{"compound": "gamma-TaNO", "system": "ε_biax = +2.4% in the (100) plane", "method": "r2SCAN+SOC", "E_strain [meV atom⁻¹]": 17.60, "average in-plane stress (tensile positive) [GPa]": 8.673}
{"compound": "Hf2SnSSe5", "space_group": "#8", "system": "uniaxial [010] strain of +3%", "method": "r2SCAN+D3(BJ)", "E_strain [meV atom⁻¹]": 7.127, "axial stress under uniaxial loading (tensile positive) [GPa]": 2.934}
{"compound": "Pb4SSe2Te", "space_group": "#10", "system": "ε_biax = -1.6% in the (001) plane", "method": "BEEF-vdW", "E_strain [meV atom⁻¹]": 3.396, "average in-plane stress (tensile positive) [GPa]": -1.071}
{"compound": "GeBiTe3", "space_group": "#148", "system": "uniaxial [1-100] strain of +3%", "method": "PET-OMat-S+D3(BJ) (machine-learned potential)", "E_strain [meV atom⁻¹]": 3.092, "axial stress under uniaxial loading (tensile positive) [GPa]": 1.004}
{"compound": "Al3NPAs", "space_group": "#156", "system": "uniaxial [1-100] strain of -1%", "method": "vdW-DF2", "E_strain [meV atom⁻¹]": 0.314, "axial stress under uniaxial loading (tensile positive) [GPa]": -0.787}
{"compound": "wurtzite ZnS", "space_group": "P63mc", "system": "-1.5% uniaxial strain along [1-100]", "method": "WC", "E_strain [meV atom⁻¹]": 1.336, "axial stress under uniaxial loading (tensile positive) [GPa]": -1.399}
{"compound": "pyrite-type tin dioxide", "space_group": "#205", "system": "uniaxial [111] strain of +0.5%", "method": "PBEsol", "E_strain [meV atom⁻¹]": 0.244, "axial stress under uniaxial loading (tensile positive) [GPa]": 1.404}
{"compound": "zinc-blende mercury selenide", "space_group": "#216", "system": "-1.5% strain along the [111] axis, no transverse cell relaxation", "method": "PBEsol", "E_strain [meV atom⁻¹]": 1.676, "axial stress under uniaxial loading (tensile positive) [GPa]": -1.217}
{"compound": "InGa2P3", "space_group": "I-4m2", "system": "+3% biaxial strain in the (001) plane, other dimensions held", "method": "GFN1-xTB (tight binding)", "E_strain [meV atom⁻¹]": 19.38, "average in-plane stress (tensile positive) [GPa]": 4.122}
{"compound": "zinc tungstate (ZnWO4)", "space_group": "#13", "system": "uniaxial [010] strain of -1%", "method": "MACE-MPA-0+D3(BJ) (machine-learned potential)", "E_strain [meV atom⁻¹]": 0.510, "axial stress under uniaxial loading (tensile positive) [GPa]": -1.466}
{"compound": "LaBiAl2O6", "space_group": "#44", "system": "uniaxial [100] strain of +1.5%", "method": "SevenNet-0 (machine-learned potential)", "E_strain [meV atom⁻¹]": 1.827, "axial stress under uniaxial loading (tensile positive) [GPa]": 3.440}
{"compound": "InAl2GaBAs5", "space_group": "#8", "system": "ε_biax = +1% in the (001) plane", "method": "MACE-MPA-0 (machine-learned potential)", "E_strain [meV atom⁻¹]": 1.347, "average in-plane stress (tensile positive) [GPa]": 0.950}
{"compound": "SnHfO3", "space_group": "#160", "system": "ε_biax = -3% in the (0001) plane", "method": "r²SCAN", "E_strain [meV atom⁻¹]": 25.18, "average in-plane stress (tensile positive) [GPa]": -9.501}
{"compound": "NiSn4", "space_group": "#139", "system": "ε_biax = -1.2% in the (001) plane", "method": "HSE06", "remark": "doubtful", "E_strain [meV atom⁻¹]": 3.642}
{"compound": "wurtzite zinc oxide", "space_group": "#186", "system": "biaxially strained by -2.25% in the (10-10) plane, cell otherwise fixed", "method": "r²SCAN", "E_strain [meV atom⁻¹]": 12.75, "average in-plane stress (tensile positive) [GPa]": -8.016}
{"compound": "Cd4HgSeTe4", "space_group": "#82", "system": "uniaxial [110] strain of +1.2%", "method": "PBEsol", "E_strain [meV atom⁻¹]": 0.483, "axial stress under uniaxial loading (tensile positive) [GPa]": 0.395}
{"compound": "Ga2AlInAs3Sb", "space_group": "#8", "system": "ε_biax = -1% in the (100) plane", "method": "PET-OMat-S (machine-learned potential)", "E_strain [meV atom⁻¹]": 1.991, "average in-plane stress (tensile positive) [GPa]": -1.242}
{"compound": "YLu2F3Br6", "space_group": "#12", "system": "uniaxial [001] strain of +0.5%", "method": "rVV10", "E_strain [meV atom⁻¹]": 0.077, "axial stress under uniaxial loading (tensile positive) [GPa]": 0.178}
{"compound": "Ca4SeTe3", "space_group": "Cmmm", "system": "+3% uniaxial strain along [010]", "method": "r²SCAN", "E_strain [meV atom⁻¹]": 6.895, "axial stress under uniaxial loading (tensile positive) [GPa]": 2.253}
{"compound": "hafnium monosulfide (HfS)", "space_group": "#109", "system": "ε_biax = -3% in the (001) plane", "method": "AM05", "E_strain [meV atom⁻¹]": 32.85, "average in-plane stress (tensile positive) [GPa]": -10.98}
{"compound": "In4Se3S", "space_group": "#160", "system": "uniaxial [11-20] strain of -0.5%", "method": "r2SCAN+D3(BJ)-ATM", "E_strain [meV atom⁻¹]": 0.141, "axial stress under uniaxial loading (tensile positive) [GPa]": -0.315}
{"compound": "GaAlN2", "space_group": "#129", "system": "biaxially strained by +1.6% in the (001) plane, cell otherwise fixed", "method": "PBEsol", "E_strain [meV atom⁻¹]": 7.115, "average in-plane stress (tensile positive) [GPa]": 8.346}
{"compound": "NiAs-type PtSn", "system": "ε_biax = +1.5% in the (0001) plane", "method": "PET-OMat-S (machine-learned potential)", "E_strain [meV atom⁻¹]": 6.314, "average in-plane stress (tensile positive) [GPa]": 3.072}
{"compound": "YCuMnGe2", "space_group": "#119", "system": "uniaxial [110] strain of -0.75%", "method": "MACE-MPA-0 (machine-learned potential)", "E_strain [meV atom⁻¹]": 0.398, "axial stress under uniaxial loading (tensile positive) [GPa]": -0.977}
{"compound": "GeS2", "space_group": "P3121", "system": "-1.5% biaxial strain in the (0001) plane", "method": "optB88-vdW", "E_strain [meV atom⁻¹]": 2.339, "average in-plane stress (tensile positive) [GPa]": -1.105}
{"compound": "Ga2S2Se", "space_group": "#9", "system": "ε_biax = -2% in the (001) plane", "method": "rSCAN", "E_strain [meV atom⁻¹]": 5.158, "average in-plane stress (tensile positive) [GPa]": -1.655}
{"compound": "Li3YSc2S3Te3", "space_group": "P31m", "system": "+1.6% biaxial strain in the (10-10) plane, other dimensions held", "method": "PBEsol", "E_strain [meV atom⁻¹]": 3.743, "average in-plane stress (tensile positive) [GPa]": 1.509}
{"compound": "InAl2NAs2", "space_group": "#44", "system": "ε_biax = -2.25% in the (100) plane", "method": "BLYP", "E_strain [meV atom⁻¹]": 10.91, "average in-plane stress (tensile positive) [GPa]": -3.747}
{"compound": "SrZn2O3", "space_group": "#71", "system": "ε_biax = -3% in the (001) plane", "method": "MACE-MPA-0 (machine-learned potential)", "E_strain [meV atom⁻¹]": 14.45, "average in-plane stress (tensile positive) [GPa]": -6.133}
{"compound": "bismuth sulfide (Bi2S3)", "space_group": "#167", "system": "uniaxial [0001] strain of +1.6%", "method": "SOGGA", "E_strain [meV atom⁻¹]": 0.524, "axial stress under uniaxial loading (tensile positive) [GPa]": 0.410}
{"compound": "SnGe6Si", "space_group": "#82", "system": "biaxially strained by +3% in the (001) plane, cell otherwise fixed", "method": "r²SCAN", "E_strain [meV atom⁻¹]": 20.11, "average in-plane stress (tensile positive) [GPa]": 4.183}
{"compound": "CuAgB2S2Se2", "space_group": "#5", "system": "biaxially strained by +1.6% in the (010) plane, cell otherwise fixed", "method": "r²SCAN", "E_strain [meV atom⁻¹]": 5.408, "average in-plane stress (tensile positive) [GPa]": 3.155}